formula; space group; method; B0 [GPa]
tetragonal Ni2AlSi; #123; r2SCAN meta-GGA; 193
monoclinic Cu3ZnTe4; #8; r2SCAN+rVV10; 57
tetragonal Mn2Al5; #127; r2SCAN meta-GGA; 103
hexagonal Co4Ni3B3; #186; r2SCAN meta-GGA; 234